Simulation summary

Within DD-RSH-CAM, Ru on Al's site in Ga7AlAs8 in F-43m (an ordered alloy) is found to have a shortest Ru–As bond length, q = -2 of 2.43 Å and an off-centre displacement of the Ru atom at charge -2 of 0.01 Å.